mBEEF gives As2 Ga3 Hg3 Sb1 Te3 [Cm, no. 8] (remark: doubtful: it includes the strain energy of another functional's geometry) a ΔH_mix relative to HgGaSbTe (R3m) and HgGaAsTe (R3m) of 0.294 meV/atom.